Computed values

Formula	Space group	System	Functional	Remark	IP [eV]
CaMg3(CO3)4	R32	(11-23) surface, ending in half a plane of O over half a plane of C, Ca, half a plane of O, O, O, half a plane of Mg, C, 2 O, 2 O (out of 3 O) and Mg, from the bulk band edges	HSE06 hybrid DFT	-	7.93
Ni3O8Zn2	P63mc	(10-10) facet, top layer half a plane of O, then O, from the bulk band edges	HSE06 hybrid DFT	-	7.93
CuMg5O6	C2/m	(021) facet, top layer half a plane of O, then half a plane of Cu, half a plane of O and Mg, from the bulk band edges	r2SCAN meta-GGA	-	4.95
chalcopyrite AsGa2P	I-42d	(102) facet, top layer AsGa2P, then AsGa2P, from the bulk band edges	r2SCAN meta-GGA	-	5.31
In3GaO6	Ia-3	(110) surface, ending in InO2 over Ga2O2, from the bulk band edges	HSE06 hybrid DFT	-	7.36
CaP7	P21/c	(10-1) facet, top layer Ca, then 2 P, from the bulk band edges	r2SCAN meta-GGA	-	4.39
CrO6TbTe	P-31c	(10-10) facet, top layer Cr (out of CrTe), then half a plane of O, half a plane of O, Te (out of CrTe) and Tb2O4, from the bulk band edges	HSE06 hybrid DFT	4f levels left out	6.76
lithium cuprate	Immm	(103) facet, top layer Li, then O, from the bulk band edges	r2SCAN meta-GGA	-	4.43
AgCrCuF6	C2/c	(11-1) facet, top layer half a plane of Ag, then F and Cu, from the bulk band edges	HSE06 hybrid DFT	-	6.60
AuSbTe	C2/c	(001) facet, top layer Sb, then Au, from the bulk band edges	r2SCAN+rVV10	-	4.97
Cu2BeSnS4	I-42m	(001) surface, ending in half a plane of Cu over 2 S, from the bulk band edges	HSE06 hybrid DFT	-	5.22
BiKP2S7	P21/c	(110) facet, top layer S, then S, from the bulk band edges	HSE06 hybrid DFT	-	6.61
Mg5Se4S	Immm	(105) surface, ending in Mg5Se4S over Mg5Se4S, from the bulk band edges	HSE06 hybrid DFT	-	5.47
chalcopyrite AlAs2In	-	(110) facet, top layer As, then InAl, from the bulk band edges	HSE06 hybrid DFT	-	5.53
Na2MgSn	P63/mmc	(0001) surface, ending in Na over MgSn, from the bulk band edges	r2SCAN meta-GGA	-	2.29
BaAl2Se4	P4/nbm	(100) surface, ending in 2 Se over BaAl2, from the bulk band edges	HSE06 hybrid DFT	-	6.68
O6Si2Zr	C2/c	(11-1) facet, top layer O, then Si, from the bulk band edges	r2SCAN meta-GGA	-	8.62
tripotassium sodium disulfate	P-3m1	(0001) facet, top layer half a plane of Na, then K, from the bulk band edges	r2SCAN meta-GGA	-	4.75
HgS2Zn	Cm	(30-1) facet, top layer S, then Hg2Zn2S3, from the bulk band edges	r2SCAN meta-GGA	-	5.96
AlBa2InSe5	Cmc21	(100) facet, top layer AlBa2InSe5, then AlBa2InSe5, from the bulk band edges	r2SCAN+rVV10	-	4.97
strontium bismuth tantalate	Aea2	(100) facet, top layer half a plane of O, then SrBi2Ta2O3, from the bulk band edges	HSE06 hybrid DFT	-	7.80
HgTe2Zn	Pmc21	(110) facet, top layer HgTe2Zn, then HgTe2Zn, from the bulk band edges	r2SCAN+rVV10	-	5.15
Ge3N4	I-43d	(110) surface, ending in half a plane of Ge over Ge and N, from the bulk band edges	r2SCAN meta-GGA	-	6.18
N2TeTh2	I4/mmm	(103) facet, top layer N, then Th2Te, from the bulk band edges	HSE06 hybrid DFT	-	4.57